When the surface step Ir(acac)3* → Ir(CH3C(O)CC(CH3)O)(acac)2* + H* on a slab of Ir(211) carrying 2.2 preadsorbed B atoms per nm² (1.82 nm² cell, acac: acetylacetonate) is calculated with rev-vdW-DF2 (remark: this method missed its lab check on clean surfaces' barriers; the clean surface was searched harder than the layer), the energy of the transition state less that on the clean surface, both relative to the gas is 0.65 eV.
We ran r2SCAN+rVV10//rev-vdW-DF2 on the reaction N2O* → NO* + N* on Ru(0001) precovered with 1.3 hfac per nm² (1.59 nm² cell, hfac: hexafluoroacetylacetonate) (remark: the same calculation in rev-vdW-DF2 missed its lab check on clean surfaces' barriers; the clean surface's cell may differ in width) and found that its energy of the transition state less that on the clean surface, both relative to the gas is 0.09 eV.